r2SCAN-D4/SMD//B3LYP-D4 with 12 explicit outer waters run on aqueous complexation of the [Pb(C2H4NO2)(H2O)3]⁺ cation by the C2H4NO2⁻ anion to produce [Pb(C2H4NO2)2] + 3 H2O, ligand, in any protonation state: glycinate (remark: the same calculation in ωB97M-V/SMD missed its lab check; the method's mean absolute error on like measurements is 2.9 log units) finished: log10 of the complex formation constant at 25 °C = 2.5
r²SCAN run on amorphous InGaZnO4, In atom (bonded to 6 O; to 5 O without the defect; 3.81 Å from the defect) at an O vacancy holding one H (charge -1; as H on metal; the missing O was bonded to 1 In, 1 Ga and 1 Zn; nearest metals Zn at 1.7 Å, In at 1.9 Å, Ga at 2.3 Å, Ga at 2.6 Å and Ga at 3.1 Å) (remark: not checked against measurements; a learned potential made the glass; it may ionize in a larger cell; metals trap two of the electrons, and in HSE06 such forms are almost never as stable as charge +1; without the cell's charged background, about 0.2 eV higher per unit of positive charge; with the core hole its sign may differ) finished: initial-state indium 1s core-electron binding energy minus its mean value in the film without defects = -0.34 eV, defect-induced initial-state shift in the In 1s binding energy of the same atom = 0.19 eV
r2SCAN+rVV10 run on hexafluorobutadiene adsorbed on Si(111), with one Cl on each top Si atom, coverage 0.87 per nm², intact (remark: not checked against measurements) finished: adsorption energy E_ads (negative = exothermic) = -0.34 eV
HSE06 on r2SCAN geometries run on GaP:Ge (F-43m, N_Ge = 7.7×10²⁰ cm⁻³, 3.12% of P sites), regularly spaced neutral dopants, constrained to the pristine r2SCAN cell, no SO coupling (remark: not checked against measurements) finished: valence band edge shift due to doping (lowest split component) = -0.597 eV, SW of the lowest VBM sublevel = 14 %, doping-induced shift of the second-lowest VBM-derived level = 0.228 eV, spectral weight of the second-lowest VBM-derived level = 85 %
RPBE//rev-vdW-DF2 run on the reaction SiH3I* → SiH3* + I* on Co/Si-terminated CoSi2(110) (remark: not checked against measurements) finished: reaction energy with each species adsorbed separately = -0.43 eV
detailed balance with unit sticking on optB88-vdW//rev-vdW-DF2 run on HCHO adsorbed on the Al/Cu-terminated (001) surface of η2-CuAl, indexed with b < c < a (remark: the same calculation in rev-vdW-DF2 missed its lab check on binding energies) finished: log10 k_des (s⁻¹) at 200 °C = -6.9, log10 k_des (s⁻¹) at 300 °C = -2.7, log10 k_des (s⁻¹) at 400 °C = 0.1
harmonic transition-state theory on RPBE//rev-vdW-DF2 run on the reaction Rh(acac)(CO)2* → Rh(CH3C(O)CHC(CH2)O)(CO)2* + H* on Rh(211) precovered with 5.6 Al per nm², 1.78 nm² cell, acac: acetylacetonate (remark: may be too fast, as any rise to the separated fragments isn't counted) finished: log10 of the reaction probability per gas-surface collision at 300 °C = 0.0
HSE06 on r2SCAN geometries run on non-crystalline In–Ga–Zn oxide with [In]:[Ga]:[Zn] = 2:3:1, O atom (bonded to 3 Ga; 2.52 Å from the defect) at interstitial H (charge -1; as H on metal; nearest metals In at 1.8 Å, Ga at 1.9 Å, In at 2.5 Å, Zn at 2.6 Å and In at 3.2 Å) (remark: such values missed their lab check; a learned potential made the glass; usually not the lowest form at this charge) finished: ¹⁷O C_Q = 4.73 MHz